First-principles data

1. K₂Pb₂Si₂O₇ in P3̄m1, no. 164: r²SCAN formation enthalpy -2.33 eV atom⁻¹
2. Na₂Ta₅N₈ in P2/m, no. 10: r²SCAN modulus of elasticity in shear 121 GPa, tensile modulus 298 GPa